Ta4IrCu3 in Pmmm (+1.5% uniaxial strain parallel to [010]) was studied in HSE, where its mean atomic volume equals 15.2 Å^3/atom.